Crystal & Symmetry & Case & Functional & Remark & Result \\
\hline
Ti$_2$NbSiC$_4$ & P3m1 & - & MACE-MPA-0 (machine-learned potential) & - & lowest Γ-point phonon frequency excluding acoustic modes (imaginary reported as negative) 79.76 1/cm \\
CuHg$_7$ & Fmmm & on the lattice of Ag7Cu & DFT-PBEsol & - & lowest Γ-point phonon frequency excluding acoustic modes (imaginary reported as negative) 24.28 1/cm \\
ordered Ga$_{0.4}$Al$_{0.6}$As & R3m & at 4 GPa & DFT-PBEsol & - & lowest Γ-point phonon frequency excluding acoustic modes (imaginary reported as negative) 45.02 1/cm; average electronic part of the relative permittivity 10.58; static refractive index n(0) averaged over directions 3.252 \\
LiMgN3O6 & R3m & - & DFT-PBEsol & - & lowest Γ-point phonon frequency excluding acoustic modes (imaginary reported as negative) 103.8 1/cm; average electronic part of the relative permittivity 2.775; static refractive index n(0) averaged over directions 1.666; refractive index difference n$_e$ − n$_o$ 0.149 \\
ordered Mg$_{0.5}$Cd$_{0.5}$SiP$_2$ & I-4 & -2.4% biaxial strain in the (001) plane & DFT-r2SCAN & - & lowest Γ-point phonon frequency excluding acoustic modes (imaginary reported as negative) 89.33 1/cm \\
Hg3ZnSe4 & R3m & - & Stillinger-Weber (force field) & - & lowest Γ-point phonon frequency excluding acoustic modes (imaginary reported as negative) 30.39 1/cm \\
NiIrWV & Pmmm & - & HSE12 & - & lowest Γ-point phonon frequency excluding acoustic modes (imaginary reported as negative) 141.8 1/cm \\
Al$_2$GaN$_3$ & Immm & at 6 GPa & DFT-r2SCAN & - & lowest Γ-point phonon frequency excluding acoustic modes (imaginary reported as negative) 217.8 1/cm \\
Cu$_2$Hf & P6/mmm & - & DFT (LDA) & - & lowest Γ-point phonon frequency excluding acoustic modes (imaginary reported as negative) 115.7 1/cm \\
Sn2GeSi & C2 & +2.4% uniaxial strain along [100] & GFN1-xTB (tight binding) & - & lowest Γ-point phonon frequency excluding acoustic modes (imaginary reported as negative) 24.09 1/cm \\
Ir$_7$Mn & Fm-3m & - & DFT-PBEsol & not the ground state & lowest Γ-point phonon frequency excluding acoustic modes (imaginary reported as negative) 91.61 1/cm \\
BaSb$_2$O$_6$ & P4/mmm & +2% biaxial strain in the (001) plane & PET-OMAD-S (machine-learned potential) & - & lowest Γ-point phonon frequency excluding acoustic modes (imaginary reported as negative) 73.12 1/cm \\